{"formula": "the reaction SiN(CH3)2* + H* → HN(CH3)2* + Si* on Si-terminated ZrSi2(021) (axes c < a < b)", "xc": "RPBE//rev-vdW-DF2", "remark": "the saddle is only one stage's, and another may be higher; DFT didn't follow the whole path", "activation barrier from reactants adsorbed at infinite separation [eV]": 1.97}
{"formula": "reaction Ta(N(CH3)2)4(NH)* + H* → Ta(N(CH3)2)3(NH)* + HN(CH3)2* on N-terminated ε-TaN(10-11)", "xc": "optB88-vdW//rev-vdW-DF2", "remark": "the same calculation in rev-vdW-DF2 missed its lab check", "activation barrier from reactants adsorbed at infinite separation [eV]": 2.27}
{"formula": "the reaction ZrF4* + H* → ZrF3* + HF* on Al-terminated D023-ZrAl3(110)", "xc": "rev-vdW-DF2", "remark": "this method missed its lab check; a lower minimum lies just before the saddle", "activation barrier from reactants adsorbed at infinite separation [eV]": 3.11}
{"formula": "Pt(acac)2(a) + O(a) = Pt(acac)(a) + CH3C(O)2CHC(CH3)O(a) on Pt(111)", "case": "acac: acetylacetonate", "xc": "RPBE//rev-vdW-DF2", "remark": "the saddle is only one stage's, and another may be higher; DFT didn't follow the whole path", "activation barrier from reactants adsorbed at infinite separation [eV]": 1.86}
{"formula": "reaction MoOCl4* + Al* → MoOCl3* + AlCl* on Mo(321) precovered with 5.4 Al per nm²", "case": "1.11 nm² cell", "xc": "RPBE//rev-vdW-DF2", "remark": "an adsorbed state may be short-lived; it may split as it lands; only an estimate, as no saddle converged", "activation barrier from reactants adsorbed at infinite separation [eV]": 0.41}
{"formula": "adsorbed Si3H8 reacting with adsorbed Br to give adsorbed SiH3SiH2SiH2 plus adsorbed HBr on the Si-terminated (10-12) surface of NbSi2 precovered with 6.5 Br per nm²", "case": "1.53 nm² cell", "xc": "optB88-vdW//rev-vdW-DF2", "remark": "the same calculation in rev-vdW-DF2 missed its lab check on clean surfaces' barriers; the surface itself rearranges; an adsorbed state may be short-lived; the layer rearranges into a higher form than its reference, and a lower one may exist; only an estimate, as no saddle converged", "activation barrier from reactants adsorbed at infinite separation [eV]": 2.27, "reverse activation energy relative to the separately adsorbed products [eV]": 1.62}
{"formula": "reaction SiH4* + F* → SiH3* + HF* on Si-terminated MnP-type RhSi(011) (axes b < a < c) precovered with 10.1 F per nm²", "case": "1.58 nm² cell", "xc": "RPBE//rev-vdW-DF2", "remark": "the surface itself rearranges; the layer rearranges into a lower form than its reference; an adsorbed state may be short-lived; it may split as it lands; the layer has a lower arrangement that the search missed; the barrier may be too high, as the path starts above the reactants' lowest state; may include a further rebuilding of the surface", "activation barrier from reactants adsorbed at infinite separation [eV]": 2.76}
{"formula": "the reaction H2* + Cl* → HCl* + H* on Al/Co-terminated CoAl(110) precovered with 7.7 Cl per nm²", "case": "0.91 nm² cell", "xc": "RPBE//rev-vdW-DF2", "remark": "it may split as it lands; DFT didn't follow the whole path", "activation barrier from reactants adsorbed at infinite separation [eV]": 0.93}
{"formula": "reaction HfCp2Cl2* + H* → HfCpCl2* + CpH* on Si-terminated HfSi(210) (axes b < c < a)", "xc": "r2SCAN+rVV10//rev-vdW-DF2", "remark": "the same calculation in rev-vdW-DF2 missed its lab check; the path may rise further; a lower path, on which other bonds change too, may exist; only an estimate, as no saddle converged", "activation barrier from reactants adsorbed at infinite separation [eV]": 1.57}
{"formula": "reaction MoCl4* + SiI3* → MoCl3* + SiClI3* on the Si-terminated Mo5Si3(110) surface", "xc": "optB88-vdW//rev-vdW-DF2", "remark": "the same calculation in rev-vdW-DF2 missed its lab check; a bond is so stretched that an adsorbate may be little more than its pieces; close to its periodic image, so may depend on the cell's size; the barrier may be far too high, as the path may not begin at the reactant's lowest pose; the path may not begin at the reactant's pose; only an estimate, as no saddle converged; further bonds break past the saddle", "activation barrier from reactants adsorbed at infinite separation [eV]": 2.10}
{"formula": "the reaction Ni(tmeda)Cl2* + Al(N(CH3)2)2* → Ni(tmeda)Cl* + Al(N(CH3)2)2Cl* on Al-terminated NiAl(100)", "case": "tmeda: tetramethylethylenediamine", "xc": "rev-vdW-DF2", "remark": "this method missed its lab check; the barrier may be far too high, as the path may not begin at the reactant's lowest pose", "activation barrier from reactants adsorbed at infinite separation [eV]": 1.31}
{"formula": "reaction Rh(C2H4)2(acac)* + H* → Rh(C2H4)2* + Hacac* on Rh(100)", "case": "Hacac: acetylacetone (enol), acac: acetylacetonate", "xc": "RPBE//rev-vdW-DF2", "remark": "the saddle is only one stage's, and another may be higher; DFT didn't follow the whole path", "activation barrier from reactants adsorbed at infinite separation [eV]": 0.90}
{"formula": "reaction TiCpCl3* + SiCl3* → TiCpCl2* + SiCl4* on Si/Ti-terminated C54-TiSi2(131) (axes a < b < c)", "xc": "optB88-vdW//rev-vdW-DF2", "remark": "the same calculation in rev-vdW-DF2 missed its lab check; only an estimate, as no saddle converged; the top lies below the separated reactants or products", "activation barrier from reactants adsorbed at infinite separation [eV]": 0.78}
{"formula": "reaction Hf(MeCp)(NH)* + H* → Hf(NH)* + MeCpH* on Hf/N-terminated HfN(100)", "case": "MeCpH: 1-methylcyclopentadiene", "xc": "rev-vdW-DF2", "remark": "this method missed its lab check; the saddle is only one stage's, and another may be higher; a lower path, on which other bonds change too, may exist; DFT didn't follow the whole path", "activation barrier from reactants adsorbed at infinite separation [eV]": 2.19}
{"formula": "adsorbed TaCl5 reacting with adsorbed H to give adsorbed TaCl4 plus adsorbed HCl on the Si-terminated (10-12) surface of TaSi2 precovered with 13.8 H per nm²", "case": "1.53 nm² cell", "xc": "optB88-vdW//rev-vdW-DF2", "remark": "the same calculation in rev-vdW-DF2 missed its lab check on clean surfaces' barriers; the surface itself rearranges; the layer rearranges into a higher form than its reference, and a lower one may exist; the barrier may be too low, as DFT didn't follow the whole path; DFT didn't follow the whole path", "activation barrier from reactants adsorbed at infinite separation [eV]": 1.92}
{"formula": "reaction Co(Me-amd)* + O* → Co* + CH3NC(CH3)(O)NCH3* on Co(0001)", "case": "Me-amd: N,N'-dimethylacetamidinate", "xc": "optB88-vdW//rev-vdW-DF2", "remark": "the same calculation in rev-vdW-DF2 missed its lab check", "activation barrier from reactants adsorbed at infinite separation [eV]": 1.76}